Simulation summary

Ta4OsFe2Ir (R-3m), -1.2% uniaxial strain along [0001] / GGA-PBEsol / electronic DOS in a window of about ±0.2 eV centered on the Fermi energy: 0.828 states/eV per atom / spin polarization near the Fermi level: 27.99 % / highest spin moment of any atom: 1.698 Bohr magnetons / strain energy per atom: 1.606 meV/atom / uniaxial stress (tension positive): -2.931 GPa
Li3Ag (Fm-3m, cubic) / GGA-PBEsol / electronic DOS in a window of about ±0.2 eV centered on the Fermi energy: 0.390 states/eV per atom / avg. Fermi velocity vF: 7.198 10⁵ m/s
AlB2-type ZrB2, +3.6% uniaxial strain along [11-20] / DFT-LDA / electronic DOS in a window of about ±0.2 eV centered on the Fermi energy: 0.110 states/eV per atom
TaTiRu2 (P4/mmm, tetragonal) / PW91 / electronic DOS in a window of about ±0.2 eV centered on the Fermi energy: 0.836 states/eV per atom / avg. Fermi velocity vF: 3.071 10⁵ m/s
PdPtTe2 (Pmmm, orthorhombic), +3% uniaxial strain along [001] / GGA-PBE / electronic DOS in a window of about ±0.2 eV centered on the Fermi energy: 0.236 states/eV per atom / avg. Fermi velocity vF: 4.525 10⁵ m/s / strain energy per atom: 4.525 meV/atom / uniaxial stress (tension positive): 1.695 GPa
BaHgAs (P63/mmc) / SCAN / electronic DOS in a window of about ±0.2 eV centered on the Fermi energy: 0.496 states/eV per atom
TiS2 (P-3m1, trigonal), -1.5% biaxial strain in the (0001) plane / PBE+D3(BJ) / electronic DOS in a window of about ±0.2 eV centered on the Fermi energy: 0.202 states/eV per atom / avg. Fermi velocity vF: 3.716 10⁵ m/s / strain energy per atom: 5.230 meV/atom / average of the two in-plane principal stresses (tension taken as positive): -2.674 GPa
CuZr (Cm), -3% biaxial strain in the (010) plane / GGA-PBEsol / electronic DOS in a window of about ±0.2 eV centered on the Fermi energy: 1.024 states/eV per atom / strain energy per atom: 18.94 meV/atom / average of the two in-plane principal stresses (tension taken as positive): -6.135 GPa
IrPtO4 (P-3m1, trigonal) / r2SCAN+rVV10 / electronic DOS in a window of about ±0.2 eV centered on the Fermi energy: 0.433 states/eV per atom
ScGaP2 (R-3m, rhombohedral) / r2SCAN+rVV10 / electronic DOS in a window of about ±0.2 eV centered on the Fermi energy: 0.224 states/eV per atom / avg. Fermi velocity vF: 4.965 10⁵ m/s
Lu2RuFeSi2 (P-4m2, tetragonal) / DFT-LDA / electronic DOS in a window of about ±0.2 eV centered on the Fermi energy: 0.731 states/eV per atom
MgPt (Pm-3m, cubic) / GGA-PBEsol / electronic DOS in a window of about ±0.2 eV centered on the Fermi energy: 0.485 states/eV per atom / avg. Fermi velocity vF: 6.874 10⁵ m/s / relative energy vs. the P213 polymorph: -124.9 meV/atom